* Li2SrPuBr8 (P-1): r²SCAN+rVV10 electron effective mass me* at 20° from the (001) normal 24 m0
* FeH10C8O12 (P-1): r²SCAN+U+rVV10 me* along a 1.1 m0, electron effective mass at 2° from the normal to the ac plane 25 m0
* triclinic lithium cadmium iron chloride Li2CdFeCl6 (P1, No. 1): r²SCAN+U me* at 4° from [1−1−1] 3.1 m0, me* at 9° from [11−1] 4.2 m0, me* at 6° from [1−11] 34 m0
* orthorhombic Pa2O5H2 (Cmmm, No. 65): r2SCAN meta-GGA me* along a 2.4 m0, electron effective mass along the b axis 3.0 m0, me* along c 30 m0
* monoclinic potassium calcium osmium oxide K3Ca2OsO6 (C2/m, No. 12): r2SCAN meta-GGA me* along a 3.5 m0, electron effective mass along the b axis 42 m0
* monoclinic CrBr2Cl (C2/m, No. 12): r²SCAN+U+rVV10 electron effective mass me* at 3° from the (001) normal 2.3 m0, electron effective mass along the b axis 5.7 m0, electron m* at 3° relative to the a axis 7.7 m0
* BaAgSeBr (R-3m): r²SCAN+rVV10 in-plane electron effective mass m*ab 0.29 m0, me* along c 0.60 m0
* wurtzite lanthanum nitride: r2SCAN meta-GGA in-plane electron effective mass m*ab 0.46 m0, me* along c 0.43 m0
* C8H12N2O6 (P21): r²SCAN+rVV10 electron effective mass at 6° from the c axis 1.9 m0, electron effective mass along the b axis 3.4 m0, electron effective mass at 6° from the normal to the bc plane 22 m0
* orthorhombic osmium sesquisilicide (Pbcn, No. 60): r2SCAN meta-GGA me* along c 0.18 m0, electron effective mass along the b axis 0.77 m0, me* along a 2.5 m0
* monoclinic manganese vanadium oxide MnV3O9 (C2/c, No. 15): r²SCAN+U electron effective mass along the b axis 11 m0, electron effective mass at 4° from the c axis 13 m0, electron effective mass at 4° from the normal to the bc plane 45 m0
* orthorhombic rubidium lanthanum fluoride RbLaF4 (Pnma, No. 62): r2SCAN meta-GGA electron effective mass along the b axis 26 m0
* trigonal CsNaAg2Po2 (P-3m1, No. 164): r²SCAN+rVV10 in-plane electron effective mass m*ab 0.048 m0, me* along c 0.14 m0
* monoclinic C14H16Ag2F6N6O8S2 (C2/m, No. 12): r²SCAN+rVV10 electron effective mass along the b axis 1.6 m0, electron effective mass me* at 4° from the (001) normal 25 m0
* tetragonal Bi2CmO4I (P4/mmm, No. 123): r2SCAN meta-GGA in-plane electron effective mass m*ab 0.19 m0, me* along c 0.55 m0
* CuFeCm2O6 (P21/c): r²SCAN+U electron effective mass along the b axis 1.7 m0, electron effective mass me* at 3° from the (001) normal 2.0 m0, electron m* at 3° relative to the a axis 2.6 m0
* monoclinic europium manganese iodide EuMnI4 (P2/m, No. 10): r²SCAN+U+rVV10 me* along c 0.49 m0, electron effective mass along the b axis 0.66 m0, me* along a 16 m0
* monoclinic lithium iron tin oxide Li2Fe3SnO8 (Cc, No. 9): r²SCAN+U electron effective mass along the b axis 1.8 m0, electron effective mass at 4° from the normal to the bc plane 3.9 m0, electron effective mass at 4° from the c axis 33 m0
* rhombohedral nickel technetium fluoride NiTcF6 (R-3, No. 148): r²SCAN+U in-plane electron effective mass m*ab 11 m0, me* along c 40 m0
* monoclinic potassium molybdenum fluoride K2MoF5 (C2/c, No. 15): r²SCAN+U me* along c 0.48 m0, electron effective mass along the b axis 2.3 m0, effective mass of electrons normal to the (100) plane 3.0 m0
* trigonal cesium silver lead fluoride CsAgPbF6 (P312, No. 149): r2SCAN meta-GGA in-plane electron effective mass m*ab 1.0 m0, me* along c 1.4 m0
* huntite-type yttrium gallium borate: r2SCAN meta-GGA in-plane electron effective mass m*ab 0.59 m0, me* along c 0.66 m0
* triclinic C14H13N3O4S2 (P-1, No. 2): r²SCAN+rVV10 me* at 9° from [1−10] 1.6 m0, me* at 16° from [110] 8.3 m0, electron effective mass me* at 17° from the (001) normal 9.7 m0
* trigonal PbCu2SiS4 (P3_221, No. 154): r2SCAN meta-GGA in-plane electron effective mass m*ab 1.5 m0, me* along c 0.58 m0
* orthorhombic thallium zinc indium fluoride TlZnInF6 (Imma, No. 74): r2SCAN meta-GGA electron effective mass along the b axis 0.88 m0, me* along a 1.1 m0, me* along c 2.4 m0
* BiInSnBr6 (P-31c): r²SCAN+rVV10 in-plane electron effective mass m*ab 0.55 m0, me* along c 0.58 m0
* PdF2 (P3121): r2SCAN meta-GGA in-plane electron effective mass m*ab 7.7 m0, me* along c 1.5 m0
* triclinic KYGe2Cl8 (P-1, No. 2): r²SCAN+rVV10 me* at 7° from [11−1] 0.69 m0, me* at 25° from [1−10] 1.5 m0, me* at 21° from [101] 4.3 m0
* monoclinic C3H4N4O (P2_1/c, No. 14): r²SCAN+rVV10 electron effective mass along the b axis 1.1 m0, electron effective mass me* at 4° from the (001) normal 1.2 m0, electron m* at 4° relative to the a axis 3.2 m0
* Ag4P2S7 (C2/c): r2SCAN meta-GGA electron effective mass me* at 7° from the (001) normal 0.64 m0, electron effective mass along the b axis 0.90 m0, electron m* at 7° relative to the a axis 1.4 m0
* RbNiSbF6 (P3): r²SCAN+U in-plane electron effective mass m*ab 7.3 m0, me* along c 9.0 m0
* tetragonal strontium hexafluoroarsenate (I-42d, No. 122): r2SCAN meta-GGA in-plane electron effective mass m*ab 1.2 m0, me* along c 1.1 m0